Computed values

| Compound | Symmetry | Functional | Result |
|---|---|---|---|
| ScCmSe3 | #63 | DFT (r2SCAN) | nearest neighbours (Sc–Se) 2.64 Å; nearest neighbours (Cm–Se) 2.88 Å |
| C16H13N3S2 | P21 | r2SCAN+rVV10 | nearest neighbours (H–N) 1.02 Å; nearest neighbours (C–H) 1.08 Å; nearest neighbours (C–N) 1.29 Å; nearest neighbours (C–C) 1.38 Å; nearest neighbours (C–S) 1.73 Å |
| Na2UO3 | C2/m | r2SCAN+U | nearest neighbours (U–O) 2.26 Å; nearest neighbours (Na–O) 2.41 Å |
| Rb2SrInSb2 | Ibam | r2SCAN+rVV10 | nearest neighbours (In–Sb) 3.12 Å; nearest neighbours (Sr–Sb) 3.27 Å; nearest neighbours (Rb–Sb) 3.67 Å |
| CdRb6F8 | #225 | DFT (r2SCAN) | nearest neighbours (Cd–F) 2.26 Å; nearest neighbours (Rb–F) 2.77 Å |
| AuCuRb4P2 | #12 | r2SCAN+rVV10 | nearest neighbours (Cu–P) 2.23 Å; nearest neighbours (Au–P) 2.40 Å; nearest neighbours (Rb–P) 3.45 Å |
| RhLi | #187 | DFT (r2SCAN) | nearest neighbours (Li–Li) 2.65 Å; nearest neighbours (Rh–Rh) 2.65 Å |
| Zr2MnNa5F15 | #63 | r2SCAN+U | nearest neighbours (Zr–F) 2.04 Å; nearest neighbours (Mn–F) 2.05 Å; nearest neighbours (Na–F) 2.22 Å |
| Cr2PdCsO8 | #147 | DFT (r2SCAN) | nearest neighbours (Cr–O) 1.61 Å; nearest neighbours (Pd–O) 2.04 Å; nearest neighbours (Cs–O) 3.12 Å |
| Au6CaSr5 | #71 | DFT (r2SCAN) | nearest neighbours (Ca–Au) 3.18 Å; nearest neighbours (Sr–Au) 3.22 Å |
| Ba3SbO6 | #14 | DFT (r2SCAN) | nearest neighbours (Sb–O) 1.99 Å; nearest neighbours (Ba–O) 2.57 Å |
| AlMn22C6 | #225 | DFT (r2SCAN) | nearest neighbours (Mn–C) 2.06 Å; nearest neighbours (Mn–Mn) 2.43 Å; nearest neighbours (Mn–Al) 2.57 Å |
| BaSrAu10 | Pmmm | DFT (r2SCAN) | nearest neighbours (Au–Au) 2.80 Å; nearest neighbours (Sr–Au) 3.25 Å; nearest neighbours (Ba–Au) 3.34 Å |
| In6CoSr | #123 | DFT (r2SCAN) | nearest neighbours (Co–In) 2.73 Å; nearest neighbours (In–In) 2.79 Å; nearest neighbours (Sr–In) 3.52 Å |
| C8H22I6N2 | P-1 | r2SCAN+rVV10 | nearest neighbours (H–N) 1.03 Å; nearest neighbours (C–H) 1.09 Å; nearest neighbours (H–I) 2.60 Å; nearest neighbours (I–I) 2.83 Å |
| SnAl2Y6 | #71 | DFT (r2SCAN) | nearest neighbours (Al–Al) 2.59 Å; nearest neighbours (Y–Al) 2.97 Å; nearest neighbours (Y–Sn) 3.24 Å |